DFT results

compound  symmetry  case  functional  remark  defect formation energy [eV]
Cd1 S1 Se2 Zn2  No. 119  V<sub>Se</sub><sup>0</sup>, 30 atoms per supercell, pure elements as reference  MACE-MPA-0+D3(BJ) (machine-learned potential)  -  2.7
ZrNi4Ga  F-43m  neutral Zr vacancy, 24-atom cell, from the pure elements  DFT (r2SCAN)  -  3.1
ordered W<sub>0.75</sub>Mo<sub>0.25</sub>Ru<sub>3</sub>  No. 25  V<sub>Ru</sub><sup>0</sup> (site 2 of 8), 32 atoms per supercell, pure elements as reference  optPBE-vdW  doubtful: it includes the strain energy of another functional's geometry  2.4
Au1 Ca5 Zn4  No. 123  V<sub>Zn</sub><sup>0</sup> (site 1 of 2), 40 atoms per supercell, pure elements as reference  SevenNet-l3i5 (machine-learned potential)  -  0.4
Ca1 Rb2 Se4 Th1  No. 10  V<sub>Rb</sub><sup>0</sup> (site 1 of 2), 32 atoms per supercell, pure elements as reference  DFT (r2SCAN)  -  3.6
Al1 Hf1 Ir2 Sr1  No. 119  V<sub>Ir</sub><sup>0</sup>, 25 atoms per supercell, pure elements as reference  PET-OMat-S (machine-learned potential)  -  2.7
ordered Mg<sub>0.125</sub>Cd<sub>0.75</sub>Zn<sub>0.125</sub>S  No. 111  Mg<sub>Cd</sub><sup>0</sup> (site 1 of 3), 32 atoms per supercell, pure elements as reference  DFT (r2SCAN)  -  -1.7
Al2 Se5  No. 12  V<sub>Se</sub><sup>0</sup> (3-fold site), Se-rich limit, 42-atom supercell  optB88-vdW  doubtful: it includes the strain energy of another functional's geometry  3.2